Simulation summary

Crystal	Space group	Case	Theory	Result
hcp Hf	P63/mmc, No. 194	-	r2SCAN	frequency of the lowest Γ-point optical mode (negative values denote imaginary frequencies) 87.54 cm⁻¹
Au3Ni4In2	C2/m	+2% biaxial strain in the (001) plane	HSE06	cell volume per atom 15.2 A^3/atom
Ti4MgCaO10	Amm2, No. 38	-1% uniaxial strain along [001]	BLYP	calculated band-gap energy 2.89 eV
C20Cl14N4	P-1, No. 2	at 3 GPa	LDA	directional harmonic mean hole mass ⟨1/m_h*⟩⁻¹ 2.938 mₑ